Relaxed structures from a DFT study of Zn in place of Al at the 180° domain wall on (10-10) in wurtzite AlN

They can include metastable forms and reference structures, such as a clean host or a free molecule. Learned potentials proposed many of the starting structures, and made any amorphous part.

The defect with the wall at one place (Al215N216Zn, charge -1), relaxed in r2SCAN+rVV10:
432
Lattice="14.9181 0 0 0 12.4148 0 -0.0006 1.5534 24.2525" pbc="T T T"
N 2.711 2.243 0.938
Al 4.631 2.243 0.945
N 7.684 2.243 0.938
Al 9.604 2.243 0.945
N 12.656 2.243 0.938
Al 14.576 2.243 0.946
N 2.711 5.347 0.937
Al 4.631 5.346 0.945
N 7.684 5.346 0.937
Al 9.604 5.347 0.945
N 12.655 5.346 0.938
Al 14.576 5.347 0.944
N 2.711 8.45 0.938
Al 4.631 8.45 0.945
N 7.684 8.45 0.937
Al 9.604 8.45 0.945
N 12.656 8.45 0.938
Al 14.576 8.451 0.946
N 2.711 11.554 0.938
Al 4.631 11.554 0.945
N 7.684 11.554 0.938
Al 9.604 11.554 0.945
N 12.656 11.554 0.938
Al 14.576 11.554 0.946
N 0.241 0.691 1.812
Al 2.128 0.691 1.802
N 5.214 0.691 1.811
Al 7.102 0.691 1.802
N 10.187 0.691 1.812
Al 12.075 0.691 1.803
N 0.241 3.795 1.81
Al 2.129 3.795 1.801
N 5.214 3.795 1.811
Al 7.102 3.795 1.801
N 10.186 3.795 1.811
Al 12.074 3.795 1.802
N 0.241 6.898 1.81
Al 2.129 6.898 1.801
N 5.214 6.898 1.811
Al 7.102 6.898 1.801
N 10.186 6.898 1.811
Al 12.074 6.899 1.802
N 0.241 10.002 1.812
Al 2.128 10.002 1.802
N 5.214 10.002 1.811
Al 7.102 10.002 1.802
N 10.187 10.002 1.812
Al 12.075 10.002 1.803
N 2.72 0.691 3.599
Al 4.616 0.691 3.609
N 7.694 0.691 3.599
Al 9.591 0.691 3.61
N 12.665 0.691 3.601
Al 14.562 0.691 3.611
N 2.721 3.796 3.598
Al 4.617 3.795 3.608
N 7.694 3.795 3.598
Al 9.59 3.795 3.609
N 12.665 3.795 3.599
Al 14.562 3.796 3.607
N 2.721 6.898 3.597
Al 4.617 6.898 3.608
N 7.693 6.898 3.598
Al 9.59 6.898 3.609
N 12.665 6.898 3.599
Al 14.561 6.898 3.607
N 2.72 10.002 3.599
Al 4.616 10.002 3.609
N 7.694 10.002 3.599
Al 9.591 10.002 3.61
N 12.665 10.002 3.601
Al 14.562 10.003 3.611
N 0.234 2.246 4.49
Al 2.13 2.244 4.49
N 5.208 2.244 4.493
Al 7.104 2.243 4.49
N 10.179 2.244 4.495
Al 12.076 2.243 4.493
N 0.233 5.347 4.494
Al 2.13 5.347 4.49
N 5.207 5.347 4.494
Al 7.104 5.347 4.49
N 10.179 5.347 4.496
Al 12.076 5.347 4.492
N 0.234 8.447 4.49
Al 2.13 8.45 4.49
N 5.208 8.45 4.493
N 10.179 8.45 4.495
Al 7.104 8.45 4.49
Al 12.076 8.451 4.493
N 0.232 11.554 4.496
Al 2.129 11.554 4.492
N 5.208 11.554 4.493
Al 7.103 11.554 4.49
N 10.181 11.554 4.495
Al 12.079 11.554 4.497
N 2.732 2.246 6.279
Al 4.617 2.244 6.296
N 7.701 2.245 6.282
Al 9.588 2.244 6.298
N 12.672 2.243 6.285
Al 14.562 2.244 6.295
N 2.728 5.347 6.282
Al 4.615 5.347 6.297
N 7.701 5.347 6.283
Al 9.589 5.347 6.3
N 12.673 5.347 6.284
Al 14.562 5.347 6.298
N 2.732 8.447 6.279
Al 4.617 8.45 6.296
N 7.701 8.448 6.282
Al 9.588 8.45 6.299
Al 14.562 8.449 6.295
N 12.672 8.45 6.285
N 2.732 11.554 6.28
Al 4.617 11.554 6.298
N 7.7 11.554 6.281
Al 9.587 11.554 6.298
N 12.673 11.554 6.29
Al 14.565 11.554 6.308
N 0.236 0.702 7.14
N 0.236 9.992 7.14
Al 2.147 0.693 7.152
N 5.202 0.694 7.152
Al 7.121 0.692 7.153
N 10.164 0.691 7.156
Al 12.088 0.692 7.163
N 0.226 3.796 7.155
Al 2.145 3.794 7.154
N 5.198 3.796 7.156
Al 7.117 3.796 7.155
N 10.17 3.795 7.159
Al 12.092 3.794 7.158
N 0.226 6.897 7.155
Al 2.145 6.9 7.154
N 5.198 6.898 7.156
Al 7.117 6.898 7.155
N 10.17 6.898 7.159
Al 12.092 6.899 7.158
Al 2.147 10.001 7.152
N 5.202 10 7.152
Al 7.121 10.002 7.153
N 10.164 10.002 7.156
Al 12.087 10.002 7.163
Al 0.324 0.684 9.034
N 2.252 0.693 9.022
Al 5.298 0.693 9.034
N 7.218 0.695 9.027
Al 10.259 0.691 9.042
N 12.165 0.698 9.035
Al 0.324 3.791 9.039
N 2.246 3.795 9.028
Al 5.293 3.795 9.038
N 7.213 3.797 9.03
Al 10.27 3.794 9.042
N 12.188 3.796 9.032
Al 0.323 6.902 9.039
N 2.246 6.899 9.028
Al 5.293 6.899 9.038
N 7.213 6.896 9.03
Al 10.27 6.9 9.042
N 12.188 6.898 9.032
Al 0.324 10.009 9.034
N 2.252 10.001 9.022
Al 5.298 10.001 9.034
N 7.218 9.999 9.027
Al 10.259 10.002 9.042
N 12.165 9.996 9.035
N 14.618 11.554 9.783
Al 2.822 2.238 9.898
N 4.715 2.244 9.905
Al 7.793 2.245 9.896
N 9.676 2.247 9.906
Al 12.769 2.239 9.9
N 14.657 2.245 9.901
Al 2.823 5.347 9.896
N 4.712 5.347 9.905
Al 7.796 5.347 9.897
N 9.683 5.347 9.906
Al 12.772 5.347 9.898
N 14.66 5.347 9.901
N 4.715 8.449 9.905
Al 7.794 8.448 9.896
N 9.676 8.447 9.905
N 14.657 8.449 9.902
Al 2.822 8.456 9.898
Al 12.769 8.455 9.9
Al 2.834 11.554 9.898
N 4.732 11.554 9.886
Al 7.785 11.554 9.901
N 9.671 11.554 9.908
Al 12.778 11.554 9.892
Al 0.334 2.239 11.708
N 2.237 2.247 11.694
Al 5.311 2.246 11.703
N 7.206 2.248 11.694
Al 10.278 2.242 11.701
N 12.163 2.248 11.692
Al 0.34 5.347 11.699
N 2.237 5.347 11.693
Al 5.307 5.347 11.701
N 7.203 5.347 11.694
Al 10.284 5.347 11.702
N 12.176 5.347 11.695
N 2.237 8.447 11.694
Al 5.311 8.448 11.702
N 7.206 8.447 11.694
N 12.163 8.446 11.692
Al 0.334 8.455 11.708
Al 10.278 8.452 11.701
Zn 0.358 11.554 11.698
N 2.381 11.554 11.692
Al 5.278 11.554 11.701
N 7.188 11.554 11.696
Al 10.285 11.554 11.702
N 12.171 11.554 11.695
Al 2.817 3.793 12.588
N 4.719 3.799 12.593
Al 7.791 3.796 12.59
N 9.687 3.797 12.594
Al 12.77 3.792 12.586
N 14.666 3.81 12.589
Al 2.817 6.901 12.588
N 4.719 6.896 12.593
Al 7.791 6.898 12.59
N 9.687 6.897 12.594
Al 12.77 6.902 12.586
N 14.666 6.885 12.589
N 14.627 9.906 12.648
Al 2.826 10.006 12.587
N 4.736 9.986 12.602
Al 7.781 10.005 12.588
N 9.679 10.003 12.592
Al 12.776 10 12.591
Al 2.826 13.102 12.587
N 4.736 13.122 12.602
Al 7.781 13.104 12.588
N 9.679 13.106 12.592
Al 12.777 13.108 12.59
N 14.628 13.202 12.648
Al 0.331 3.792 14.381
N 2.232 3.796 14.385
Al 5.304 3.796 14.384
N 7.203 3.796 14.385
Al 10.283 3.794 14.383
N 12.179 3.795 14.384
Al 0.331 6.902 14.381
N 2.232 6.899 14.385
Al 5.304 6.899 14.384
N 7.203 6.898 14.385
Al 10.283 6.9 14.383
N 12.179 6.9 14.384
Al 0.331 9.997 14.378
N 2.236 10 14.389
Al 5.308 10 14.387
N 7.205 10.002 14.389
Al 10.275 10.004 14.383
N 12.163 10.003 14.392
Al 0.331 13.112 14.378
N 2.236 13.109 14.389
Al 5.308 13.109 14.387
N 7.205 13.108 14.39
Al 10.275 13.105 14.383
N 12.163 13.106 14.392
Al 2.818 2.242 15.278
N 4.718 2.247 15.286
Al 7.792 2.244 15.278
N 9.688 2.246 15.282
Al 12.77 2.239 15.276
N 14.666 2.252 15.3
Al 2.817 5.347 15.277
N 4.717 5.347 15.283
Al 7.794 5.347 15.277
N 9.692 5.347 15.281
Al 12.77 5.347 15.275
N 14.666 5.347 15.284
N 4.718 8.448 15.286
N 9.688 8.448 15.282
N 14.666 8.443 15.3
Al 2.818 8.453 15.278
Al 7.793 8.45 15.279
Al 12.77 8.456 15.276
Al 2.817 11.555 15.273
N 4.72 11.555 15.283
Al 7.791 11.555 15.28
N 9.684 11.555 15.284
Al 12.766 11.555 15.273
N 14.663 11.555 15.286
Al 0.336 2.246 17.077
N 2.235 2.245 17.078
Al 5.306 2.245 17.073
N 7.205 2.244 17.075
Al 10.281 2.244 17.069
N 12.177 2.244 17.075
Al 0.334 5.347 17.071
N 2.233 5.348 17.075
Al 5.307 5.348 17.071
N 7.205 5.348 17.073
Al 10.282 5.347 17.07
N 12.179 5.347 17.073
Al 0.336 8.449 17.077
N 2.235 8.45 17.078
Al 5.306 8.45 17.073
N 7.204 8.45 17.075
Al 10.281 8.451 17.069
N 12.177 8.45 17.075
Al 0.334 11.555 17.068
N 2.234 11.555 17.075
Al 5.305 11.555 17.071
N 7.203 11.555 17.076
Al 10.281 11.555 17.069
N 12.177 11.555 17.075
Al 2.822 3.796 17.967
N 4.72 3.797 17.972
Al 7.795 3.796 17.965
N 9.692 3.796 17.97
Al 12.769 3.795 17.965
N 14.666 3.798 17.976
Al 2.822 6.899 17.967
N 4.72 6.898 17.972
Al 7.795 6.899 17.965
N 9.692 6.899 17.97
Al 12.769 6.9 17.965
N 14.666 6.897 17.976
Al 2.821 10.004 17.965
N 4.719 10.003 17.971
Al 7.794 10.003 17.965
N 9.691 10.003 17.969
Al 12.768 10.003 17.964
N 14.666 10.003 17.974
Al 2.821 13.106 17.965
N 4.719 13.107 17.971
Al 7.794 13.107 17.965
N 9.691 13.107 17.969
Al 12.768 13.106 17.964
N 14.666 13.107 17.974
Al 0.335 3.797 19.764
N 2.234 3.796 19.763
Al 5.307 3.796 19.762
N 7.206 3.796 19.761
Al 10.28 3.796 19.76
N 12.179 3.796 19.762
Al 0.335 6.899 19.764
N 2.234 6.899 19.764
Al 5.307 6.899 19.762
N 7.206 6.899 19.761
Al 10.28 6.899 19.76
N 12.179 6.899 19.762
Al 0.335 10.004 19.762
N 2.234 10.003 19.763
Al 5.307 10.003 19.761
N 7.206 10.003 19.762
Al 10.28 10.003 19.759
N 12.179 10.003 19.762
Al 0.335 13.106 19.762
N 2.234 13.107 19.763
Al 5.307 13.107 19.761
N 7.206 13.107 19.762
Al 10.28 13.107 19.759
N 12.179 13.107 19.762
Al 2.825 2.244 20.65
Al 7.798 2.244 20.649
Al 12.771 2.244 20.649
Al 7.798 5.348 20.649
Al 12.771 5.348 20.65
Al 2.825 8.452 20.65
Al 7.798 8.451 20.649
Al 12.771 8.452 20.649
Al 2.825 11.555 20.65
Al 7.798 11.555 20.649
Al 12.771 11.555 20.649
N 4.721 2.244 20.658
N 9.693 2.244 20.657
N 14.666 2.244 20.659
Al 2.825 5.348 20.651
N 4.721 5.348 20.659
N 9.693 5.348 20.657
N 14.666 5.348 20.661
N 4.721 8.451 20.658
N 9.693 8.451 20.657
N 14.666 8.451 20.659
N 4.721 11.555 20.658
N 9.693 11.555 20.657
N 14.666 11.555 20.66
N 2.227 2.244 22.446
N 7.199 2.244 22.445
N 12.172 2.244 22.445
N 2.227 5.348 22.446
N 7.2 5.348 22.445
N 12.172 5.348 22.445
N 2.227 8.452 22.445
N 7.2 8.452 22.445
N 12.172 8.452 22.445
N 2.227 11.555 22.445
N 7.2 11.555 22.445
N 12.172 11.555 22.445
Al 0.339 2.244 22.456
Al 5.311 2.244 22.455
Al 10.284 2.244 22.454
Al 0.339 5.348 22.457
Al 5.312 5.348 22.455
Al 10.284 5.348 22.454
Al 0.338 8.452 22.455
Al 5.311 8.452 22.455
Al 10.284 8.452 22.454
Al 0.338 11.555 22.456
Al 5.311 11.555 22.455
Al 10.284 11.555 22.454
Al 2.81 3.796 23.313
N 4.73 3.796 23.319
Al 7.783 3.796 23.312
N 9.702 3.796 23.319
Al 12.755 3.796 23.313
N 14.675 3.796 23.32
Al 2.81 6.9 23.312
N 4.73 6.9 23.319
Al 7.783 6.9 23.312
N 9.703 6.9 23.318
Al 12.755 6.9 23.312
N 14.675 6.9 23.319
Al 2.81 10.004 23.312
N 4.73 10.003 23.319
Al 7.783 10.004 23.312
N 9.702 10.003 23.319
Al 12.755 10.004 23.312
N 14.675 10.004 23.32
Al 2.81 13.107 23.313
N 4.73 13.107 23.319
Al 7.783 13.107 23.312
N 9.702 13.107 23.319
Al 12.755 13.107 23.313
N 14.675 13.107 23.32

The defect with the wall at one place (Al215N216Zn, charge -1), relaxed in r2SCAN+rVV10:
432
Lattice="14.9181 0 0 0 12.4148 0 -0.0006 1.5534 24.2525" pbc="T T T"
N 2.71 2.243 0.937
Al 4.63 2.243 0.945
N 7.683 2.243 0.938
Al 9.603 2.243 0.945
N 12.655 2.243 0.938
Al 14.575 2.243 0.944
N 2.711 5.346 0.937
Al 4.63 5.346 0.945
N 7.683 5.346 0.938
Al 9.603 5.346 0.945
N 12.654 5.346 0.937
Al 14.575 5.347 0.943
N 2.71 8.45 0.937
Al 4.63 8.45 0.945
N 7.683 8.45 0.938
Al 9.603 8.45 0.945
N 12.655 8.45 0.937
Al 14.575 8.45 0.944
N 2.71 11.554 0.937
Al 4.63 11.554 0.945
N 7.683 11.554 0.938
Al 9.603 11.554 0.945
N 12.655 11.554 0.938
Al 14.575 11.554 0.945
N 0.24 0.691 1.81
Al 2.128 0.691 1.802
N 5.213 0.691 1.812
Al 7.101 0.691 1.803
N 10.186 0.691 1.812
Al 12.074 0.691 1.803
N 0.24 3.796 1.808
Al 2.128 3.795 1.801
N 5.213 3.795 1.812
Al 7.101 3.794 1.803
N 10.185 3.795 1.812
Al 12.073 3.795 1.802
N 0.24 6.897 1.809
Al 2.128 6.898 1.801
N 5.213 6.898 1.812
Al 7.101 6.898 1.803
N 10.185 6.898 1.812
Al 12.073 6.898 1.801
N 0.24 10.002 1.81
Al 2.128 10.002 1.802
N 5.213 10.002 1.812
Al 7.101 10.002 1.803
N 10.186 10.002 1.812
Al 12.074 10.002 1.803
N 2.719 0.691 3.598
Al 4.614 0.691 3.609
N 7.692 0.691 3.6
Al 9.588 0.691 3.609
N 12.664 0.691 3.599
Al 14.56 0.692 3.607
N 2.719 3.796 3.597
Al 4.614 3.795 3.608
N 7.692 3.795 3.6
Al 9.587 3.795 3.608
N 12.663 3.795 3.598
Al 14.559 3.796 3.604
N 2.72 6.898 3.597
Al 4.614 6.899 3.608
N 7.692 6.898 3.6
Al 9.587 6.899 3.608
N 12.663 6.898 3.598
Al 14.559 6.897 3.604
N 2.719 10.002 3.598
Al 4.614 10.002 3.609
N 7.692 10.002 3.6
Al 9.588 10.003 3.609
N 12.664 10.002 3.599
Al 14.56 10.002 3.607
N 0.232 2.247 4.487
Al 2.131 2.244 4.494
N 5.207 2.243 4.495
Al 7.105 2.243 4.497
N 10.178 2.243 4.495
Al 12.077 2.243 4.495
N 0.232 5.347 4.492
Al 2.132 5.347 4.494
N 5.206 5.347 4.495
Al 7.104 5.347 4.496
N 10.178 5.347 4.495
Al 12.077 5.347 4.495
N 0.232 8.446 4.487
Al 2.131 8.449 4.494
N 5.207 8.45 4.495
Al 7.105 8.451 4.497
N 10.178 8.45 4.495
Al 12.077 8.45 4.495
N 0.232 11.554 4.49
Al 2.131 11.554 4.495
N 5.206 11.554 4.495
Al 7.105 11.554 4.497
N 10.18 11.554 4.495
Al 12.079 11.554 4.497
N 2.721 2.245 6.281
Al 4.618 2.242 6.293
N 7.694 2.243 6.288
Al 9.593 2.242 6.294
N 12.662 2.246 6.285
Al 14.562 2.248 6.284
N 2.719 5.347 6.285
Al 4.617 5.347 6.293
N 7.693 5.347 6.287
Al 9.591 5.347 6.293
N 12.664 5.347 6.286
Al 14.564 5.347 6.291
N 2.721 8.448 6.281
N 12.662 8.448 6.285
Al 14.562 8.446 6.284
Al 4.618 8.451 6.293
N 7.694 8.451 6.288
Al 9.593 8.451 6.294
N 2.719 11.554 6.284
Al 4.617 11.554 6.295
N 7.696 11.554 6.287
Al 9.595 11.554 6.294
N 12.665 11.554 6.287
Al 14.567 11.554 6.293
N 0.231 0.704 7.159
Al 2.124 0.692 7.18
N 5.21 0.692 7.18
Al 7.103 0.69 7.183
N 10.18 0.691 7.183
Al 12.078 0.691 7.185
N 0.232 3.797 7.179
Al 2.128 3.794 7.179
N 5.207 3.795 7.182
Al 7.102 3.795 7.18
N 10.178 3.796 7.183
Al 12.074 3.795 7.182
N 0.232 6.897 7.179
Al 2.128 6.9 7.179
N 5.207 6.898 7.182
Al 7.101 6.899 7.18
N 10.178 6.898 7.184
Al 12.074 6.898 7.182
N 0.231 9.989 7.159
Al 2.124 10.001 7.18
N 5.21 10.001 7.18
Al 7.103 10.004 7.183
N 10.18 10.002 7.183
Al 12.078 10.002 7.185
N 2.733 0.699 8.959
Al 4.611 0.691 8.983
N 7.704 0.69 8.973
Al 9.592 0.688 8.988
N 12.672 0.696 8.973
Al 14.571 0.689 8.975
N 2.728 3.796 8.969
Al 4.614 3.793 8.985
N 7.7 3.796 8.971
Al 9.588 3.795 8.986
N 12.671 3.796 8.973
Al 14.562 3.793 8.985
N 2.728 6.898 8.969
Al 4.614 6.901 8.985
N 7.7 6.898 8.971
Al 9.588 6.899 8.986
N 12.671 6.898 8.973
Al 14.562 6.901 8.985
N 2.733 9.995 8.959
Al 4.611 10.003 8.983
N 7.703 10.004 8.973
Al 9.592 10.006 8.988
N 12.672 9.998 8.974
Al 14.57 10.005 8.975
N 0.256 11.554 9.733
N 0.225 2.247 9.843
Al 2.143 2.237 9.839
N 5.202 2.244 9.846
Al 7.12 2.242 9.842
N 10.165 2.244 9.845
Al 12.089 2.242 9.848
N 0.226 5.347 9.842
Al 2.146 5.347 9.839
N 5.197 5.347 9.846
Al 7.116 5.347 9.842
N 10.168 5.347 9.848
Al 12.089 5.347 9.845
N 0.225 8.446 9.843
N 5.202 8.45 9.846
N 10.165 8.45 9.845
Al 2.143 8.456 9.84
Al 7.12 8.452 9.842
Al 12.089 8.452 9.848
Al 2.131 11.554 9.846
N 5.204 11.554 9.833
Al 7.11 11.554 9.85
N 10.177 11.554 9.849
Al 12.11 11.554 9.858
Al 0.325 2.244 11.73
N 2.251 2.249 11.714
Al 5.298 2.247 11.727
N 7.219 2.247 11.719
Al 10.26 2.242 11.727
N 12.169 2.248 11.723
Al 0.328 5.347 11.723
N 2.249 5.347 11.716
Al 5.294 5.347 11.726
N 7.215 5.347 11.72
Al 10.268 5.347 11.729
N 12.184 5.347 11.722
N 2.25 8.446 11.714
Al 5.298 8.447 11.727
N 7.219 8.447 11.719
N 12.169 8.446 11.723
Al 0.325 8.45 11.73
Al 10.26 8.452 11.727
Zn 0.297 11.554 11.743
N 2.421 11.554 11.672
Al 5.239 11.554 11.718
N 7.191 11.554 11.724
Al 10.269 11.554 11.731
N 12.176 11.554 11.737
Al 2.824 3.793 12.58
N 4.715 3.799 12.596
Al 7.795 3.796 12.585
N 9.681 3.797 12.598
Al 12.774 3.792 12.582
N 14.66 3.81 12.592
Al 2.824 6.901 12.58
N 4.715 6.895 12.597
Al 7.796 6.898 12.585
N 9.681 6.897 12.598
Al 12.774 6.902 12.582
N 14.66 6.885 12.592
Al 2.831 10.008 12.571
N 4.73 9.983 12.608
Al 7.782 10.007 12.584
N 9.671 10.003 12.597
Al 12.78 9.996 12.592
Al 2.831 13.101 12.57
N 4.73 13.126 12.608
Al 7.782 13.102 12.584
N 9.671 13.106 12.597
Al 12.78 13.112 12.591
N 14.624 9.901 12.656
N 14.625 13.207 12.656
Al 0.335 3.792 14.385
N 2.234 3.796 14.383
Al 5.308 3.795 14.389
N 7.204 3.796 14.386
Al 10.286 3.794 14.388
N 12.18 3.795 14.385
Al 0.335 6.902 14.385
N 2.234 6.899 14.383
Al 5.308 6.899 14.389
N 7.204 6.898 14.386
Al 10.286 6.9 14.388
N 12.18 6.899 14.385
Al 0.337 9.997 14.385
N 2.239 10.002 14.382
Al 5.311 10 14.391
N 7.206 10.001 14.391
Al 10.277 10.004 14.389
N 12.163 10.002 14.396
Al 0.337 13.112 14.385
N 2.239 13.107 14.382
Al 5.311 13.109 14.391
N 7.206 13.108 14.391
Al 10.276 13.106 14.389
N 12.163 13.107 14.395
Al 2.818 2.241 15.274
N 4.719 2.247 15.287
Al 7.791 2.244 15.278
N 9.688 2.247 15.283
Al 12.77 2.24 15.277
N 14.667 2.252 15.301
Al 2.817 5.347 15.275
N 4.718 5.347 15.283
Al 7.793 5.347 15.277
N 9.693 5.347 15.282
Al 12.77 5.347 15.275
N 14.667 5.347 15.283
N 4.719 8.447 15.287
Al 7.792 8.45 15.278
N 9.688 8.448 15.283
N 14.667 8.442 15.301
Al 2.818 8.454 15.274
Al 12.77 8.454 15.277
Al 2.818 11.555 15.269
N 4.721 11.555 15.283
Al 7.789 11.554 15.279
N 9.684 11.555 15.285
Al 12.765 11.555 15.274
N 14.664 11.555 15.286
Al 0.337 2.246 17.078
N 2.236 2.245 17.076
Al 5.307 2.245 17.073
N 7.205 2.245 17.076
Al 10.282 2.244 17.071
N 12.178 2.245 17.076
Al 0.335 5.347 17.072
N 2.234 5.347 17.074
Al 5.307 5.347 17.072
N 7.206 5.347 17.074
Al 10.282 5.347 17.071
N 12.18 5.347 17.074
Al 0.337 8.449 17.078
N 12.178 8.45 17.076
N 2.236 8.45 17.076
Al 5.307 8.45 17.073
N 7.205 8.45 17.076
Al 10.282 8.451 17.071
Al 0.335 11.555 17.069
N 2.235 11.555 17.073
Al 5.306 11.555 17.072
N 7.204 11.555 17.077
Al 10.281 11.555 17.07
N 12.178 11.555 17.077
Al 2.822 3.796 17.965
N 4.721 3.797 17.972
Al 7.795 3.796 17.966
N 9.693 3.796 17.97
Al 12.769 3.796 17.965
N 14.666 3.798 17.977
Al 2.822 6.899 17.965
N 4.72 6.898 17.972
Al 7.795 6.899 17.966
N 9.692 6.899 17.97
Al 12.769 6.899 17.965
N 14.666 6.896 17.976
Al 2.822 10.004 17.964
N 4.72 10.003 17.971
Al 7.794 10.003 17.965
N 9.692 10.003 17.97
Al 12.769 10.003 17.964
N 14.666 10.003 17.974
Al 2.821 13.106 17.964
N 4.72 13.107 17.971
Al 7.794 13.107 17.965
N 9.692 13.107 17.97
Al 12.768 13.107 17.965
N 14.666 13.107 17.974
Al 0.335 3.797 19.764
N 2.235 3.796 19.762
Al 5.308 3.796 19.762
N 7.207 3.796 19.762
Al 10.281 3.796 19.76
N 12.179 3.796 19.762
Al 0.335 6.898 19.764
N 2.235 6.899 19.762
Al 5.308 6.899 19.762
N 7.207 6.899 19.762
Al 10.281 6.899 19.76
N 12.179 6.899 19.762
Al 0.335 10.004 19.762
N 2.234 10.003 19.762
Al 5.307 10.003 19.761
N 7.206 10.003 19.762
Al 10.28 10.003 19.76
N 12.179 10.003 19.762
Al 0.335 13.106 19.762
N 2.234 13.107 19.762
Al 5.307 13.107 19.761
N 7.206 13.107 19.762
Al 10.28 13.107 19.76
N 12.179 13.107 19.762
Al 2.825 2.244 20.649
Al 7.798 2.244 20.649
Al 12.771 2.244 20.649
Al 7.798 5.348 20.65
Al 12.771 5.348 20.65
Al 2.825 8.452 20.649
Al 7.798 8.451 20.649
Al 12.771 8.451 20.649
Al 2.825 11.555 20.649
Al 7.798 11.555 20.649
Al 12.77 11.555 20.649
N 4.721 2.244 20.658
N 9.693 2.244 20.657
N 14.666 2.244 20.659
Al 2.826 5.348 20.65
N 4.721 5.348 20.659
N 9.693 5.348 20.657
N 14.666 5.348 20.661
N 4.721 8.451 20.658
N 9.693 8.451 20.657
N 14.666 8.451 20.659
N 4.721 11.555 20.658
N 9.693 11.555 20.657
N 14.666 11.555 20.659
N 2.227 2.244 22.445
N 7.199 2.244 22.445
N 12.172 2.244 22.445
N 2.227 5.348 22.445
N 7.199 5.348 22.445
N 12.171 5.348 22.445
N 2.227 8.452 22.445
N 7.199 8.451 22.445
N 12.171 8.452 22.444
N 2.227 11.555 22.445
N 7.199 11.555 22.445
N 12.171 11.555 22.445
Al 0.339 2.244 22.455
Al 5.311 2.244 22.455
Al 10.284 2.244 22.454
Al 0.339 5.348 22.456
Al 5.311 5.348 22.455
Al 10.284 5.348 22.455
Al 0.338 8.452 22.455
Al 5.311 8.452 22.455
Al 10.284 8.452 22.454
Al 0.338 11.555 22.455
Al 5.311 11.555 22.455
Al 10.284 11.555 22.454
Al 2.81 3.796 23.312
N 4.73 3.796 23.319
Al 7.782 3.796 23.313
N 9.702 3.796 23.319
Al 12.755 3.796 23.312
N 14.675 3.796 23.319
Al 2.81 6.9 23.312
N 4.73 6.9 23.319
Al 7.782 6.9 23.313
N 9.702 6.9 23.319
Al 12.754 6.9 23.311
N 14.674 6.9 23.318
Al 2.81 10.004 23.312
N 4.73 10.003 23.319
Al 7.782 10.004 23.313
N 9.702 10.003 23.319
Al 12.755 10.004 23.312
N 14.675 10.003 23.319
Al 2.81 13.107 23.312
N 4.73 13.107 23.319
Al 7.782 13.107 23.313
N 9.702 13.107 23.319
Al 12.755 13.107 23.312
N 14.675 13.107 23.319
